dielectric-dependent r2SCAN hybrid on r2SCAN geometries gives Tl on Si's site at the 90° Shockley partial in Si (space group Fd-3m) (Burgers vector 1/6⟨112⟩, line along ⟨110⟩, glide plane (111), core structure: glide set, with the double-period reconstruction, one defect per 15.4 Å of line) (remark: the same calculation in r2SCAN missed its lab check) a defect–dislocation binding energy for q = -1, positive for attraction of 0.79 eV.

dielectric-dependent r2SCAN hybrid on r2SCAN geometries predicts that Ge on In's site at the P core of the perfect 60° dislocation in InP (space group F-43m) (Burgers vector 1/2⟨110⟩, line along ⟨110⟩, glide plane (111), core structure: glide set, with a 5/7 ring and a single period, one defect per 16.7 Å of line) (remark: the same calculation in r2SCAN missed its lab check in Si; includes the potential of a charged line, which depends on the cell) has a defect–dislocation binding energy for q = +1, positive for attraction of 0.75 eV.

r²SCAN gives nitrogen on the silicon sublattice at the C-core 90° Shockley partial dislocation in carborundum (SiC) (space group No. 216) (Burgers vector 1/6⟨112⟩, line along ⟨110⟩, glide plane (111), core structure: glide set, with the double-period reconstruction, one defect per 12.3 Å of line) (remark: this method missed its lab check in Si) a defect–dislocation binding energy for q = +1, positive for attraction of 3.42 eV and a defect–dislocation binding energy for q = 0, positive for attraction of 3.65 eV.

r²SCAN gives Sb dopant on the As sublattice at the Ga-core Lomer dislocation (pure edge) in gallium monoarsenide (GaAs) (space group No. 216) (Burgers vector 1/2⟨110⟩, line along ⟨110⟩, glide plane (001), core structure: 5/7 ring, one defect per 16.0 Å of line) (remark: this method missed its lab check in Si; the clean dislocation would itself be charged; the crystal between the cell's cores is strongly sheared) a defect–dislocation binding energy for q = 0, positive for attraction of 0.76 eV.

HSE06 on r2SCAN geometries predicts that chlorine interstitial at the 90° Shockley partial in germanium (Ge) (space group No. 227) (Burgers vector 1/6⟨112⟩, line along ⟨110⟩, glide plane (111), core structure: glide set, with the single-period reconstruction, one defect per 16.1 Å of line) (remark: the same calculation in r2SCAN missed its lab check in Si; the clean core has a lower form, which was corrected for; the core shifts or is rebuilt, so it depends on the defects' spacing; an electronic state is unsure; may include the metastable core's own relaxation) has a defect–dislocation binding energy for q = +1, positive for attraction of 1.45 eV.